crystal & theory & remark & thermochemical threshold E_th(0 K) [eV] \\
\hline
gas-phase dissociative electron attachment e⁻ + SiH3(CH2SiMe3) → SiH2(CH2SiMe3)⁻ + H & B2GP-PLYP-D3(BJ)//ωB97X-D3(BJ) & not checked against measurements & 2.64 \\